r2SCAN meta-GGA run on Ga vacancy with added 2 H near the interface of Al2O3 on GaN(0001), 3.4 Å into the GaN from interface 1, the Ga face, (0001), of GaN against Al2O3 (remark: one site in one model; the defect moves or rebonds away from this site; includes a wider rearrangement of the stack; not checked against measurements) finished: binding energy (positive if bound) relative to 2 separate atoms of interstitial H 5.1 Å into the GaN (Fermi level at the VBM of GaN) = 2.46 eV, binding energy (positive if bound) relative to 2 separate atoms of interstitial H 5.1 Å into the GaN (Fermi level at mid-gap of GaN) = 6.99 eV